According to r2SCAN+rVV10, ZnSnSb2 (space group I-42d) (at 300 K) has a median mean free path of heat carriers of 160 nm, a median group velocity of heat-carrying phonons of 2.0 km/s and a median lifetime of heat-carrying phonons of 80 ps.

According to r2SCAN+rVV10 and r2SCAN, C4H12BKO12Sr (space group P1) has a Raman shift Δν̃ of the most intense peak of 3357 cm-1, a % of total integrated Raman intensity in the dominant peak of 8, a Raman scattering efficiency of the most intense mode of 22 ×10⁻⁹ per cm per sr, a Raman efficiency summed over all modes of 290 ×10⁻⁹ per cm per sr and an average high-frequency dielectric constant ε_∞ of 2.43.

According to r2SCAN with spin–orbit coupling, n-type carriers in silver indium hafnium sulfide (AgInHfS4) (space group Imma) (remark: The undoped crystal's own electrons and holes change the coefficient by 10 μV/K or more up to 10¹⁸ per cm³ at 900 K, and the second set's often at heavier doping and lower temperature too. Those values hang on the gap, and on giving electrons and holes the same relaxation time. r2SCAN usually makes a gap too narrow. HSE06 gives these bands a gap of 1.55 eV) has a largest ratio of power factor to scattering time at room temperature of 5.3 ×10¹⁰ W/(m K² s), a largest ratio of power factor to scattering time at 600 K of 15 ×10¹⁰ W/(m K² s) and a largest ratio of power factor to scattering time at 900 K of 27 ×10¹⁰ W/(m K² s).

At the HSE06 with spin–orbit coupling level, n-type carriers in maximum microcline (KAlSi3O8) shows a largest ratio of power factor to scattering time at room temperature of 3.0 ×10¹⁰ W/(m K² s), a largest ratio of power factor to scattering time at 600 K of 8.3 ×10¹⁰ W/(m K² s) and a largest ratio of power factor to scattering time at 900 K of 15 ×10¹⁰ W/(m K² s).

According to r2SCAN+U and HSE06, KCoPO4·H2O (space group Pc) (remark: signs depend on the cell's orientation) has a piezoelectric charge constant (d11) of -4.0 pC/N, a piezoelectric charge constant (d12) of 0.8 pC/N, a piezoelectric charge constant (d13) of -1.6 pC/N, a piezoelectric charge constant (d15) of -7.4 pC/N, a piezoelectric charge constant (d24) of -3.6 pC/N and a piezoelectric charge constant (d26) of 5.3 pC/N.

According to DFT (r2SCAN), MgS (magnesium sulfide) (space group R3m) (evaluated at temperature T = 600 K) has a phonon frequency below which 50% of the heat is carried for a grain size of 100 nm of 116 cm-1 and a phonon frequency below which 90% of the heat is carried for a grain size of 100 nm of 218 cm-1.

According to r2SCAN with spin–orbit coupling, p-type transport in Sr8Sb4OF2 (space group I4/mmm) has a largest ratio of power factor to scattering time at room temperature of 3.5 ×10¹⁰ W/(m K² s), a largest ratio of power factor to scattering time at 600 K of 11 ×10¹⁰ W/(m K² s) and a largest ratio of power factor to scattering time at 900 K of 20 ×10¹⁰ W/(m K² s).

According to r2SCAN with spin–orbit coupling, p-type transport in strontium beryllium oxide (SrBe3O4) (space group P-62c) has a Seebeck coefficient at room temperature and a carrier concentration of 1e+18 cm⁻³ of 642 μV K⁻¹, a Seebeck coefficient at room temperature and a carrier concentration of 1e+19 cm⁻³ of 445 μV K⁻¹, a Seebeck coefficient at room temperature and a carrier concentration of 1e+20 cm⁻³ of 256 μV K⁻¹ and a Seebeck coefficient at room temperature and a carrier concentration of 1e+21 cm⁻³ of 114 μV K⁻¹.

According to r2SCAN with spin–orbit coupling, p-type transport in FePSe (space group P2_1/c) (remark: The undoped crystal's own electrons and holes change the coefficient by 10 μV/K or more up to 10¹⁸ per cm³ at 300 K, up to 10²⁰ at 600 K and up to 10²⁰ at 900 K, and the second set's often at heavier doping and lower temperature too. Those values, of which some even have their sign reversed, hang on the gap, and on giving electrons and holes the same relaxation time. r2SCAN usually makes a gap too narrow. HSE06 gives these bands a gap of 0.94 eV) has a Seebeck coefficient at 600 K and a carrier concentration of 1e+18 cm⁻³ of 41 μV K⁻¹, a Seebeck coefficient at 600 K and a carrier concentration of 1e+19 cm⁻³ of 152 μV K⁻¹, a Seebeck coefficient at 600 K and a carrier concentration of 1e+20 cm⁻³ of 266 μV K⁻¹ and a Seebeck coefficient at 600 K and a carrier concentration of 1e+21 cm⁻³ of 138 μV K⁻¹.

At the HSE06 with spin–orbit coupling level, n-type carriers in CaGaO(BO3) (space group Ccc2) shows a largest ratio of power factor to scattering time at room temperature of 3.0 ×10¹⁰ W/(m K² s), a largest ratio of power factor to scattering time at 600 K of 8.2 ×10¹⁰ W/(m K² s) and a largest ratio of power factor to scattering time at 900 K of 15 ×10¹⁰ W/(m K² s).

According to hybrid DFT (HSE06), YPtSb (space group F-43m) has a high-frequency dielectric constant of 15.7, a real part of the refractive index of 3.97, a birefringence Δn of 0.000, a below-gap reflectance of 0.357 and an electronic polarizability α_e of 14.2 Å³ per formula unit.

According to DFT (r2SCAN), NbAs (niobium arsenide) (space group I4_1md) (evaluated at temperature T = 600 K) (remark: metallic, and in good metals electrons carry most of the heat; the lattice part leaves out scattering by electrons, so may be too high) has a κ_lat (a axis) of 27 W m-1 K-1, a κ_lat (b axis) of 27 W m-1 K-1 and a c-axis phonon thermal conductivity k_ph of 14 W m-1 K-1.

According to DFT (r2SCAN), manganese indium chromium sulfide (MnInCrS4) (space group Imma) (evaluated at temperature T = 300 K) has a median mean free path of heat carriers of 160 nm, a median group velocity of heat-carrying phonons of 2.8 km/s and a median lifetime of heat-carrying phonons of 47 ps.

According to r2SCAN+rVV10, Rb3KNa2Bi2 (space group P3m1) has a lattice vibrational free energy at 50 K of 12 meV per atom, a lattice vibrational free energy at 100 K of 2 meV per atom, a lattice vibrational free energy at 200 K of -34 meV per atom, a lattice vibrational free energy at 298 K of -82 meV per atom, a lattice vibrational free energy at 600 K of -274 meV per atom and a lattice vibrational free energy at 1000 K of -589 meV per atom.

According to DFT (r2SCAN), CdSiN2 (space group I-42d) (remark: signs depend on the cell's orientation) has an electronic EO coefficient r63^el of -0.53 pm/V and an electronic EO coefficient r41^el of -0.56 pm/V.

According to r2SCAN+rVV10 and r2SCAN, ordered WSe0.5S1.5 (space group P-6m2) has an effective longitudinal optical phonon frequency of 34 meV.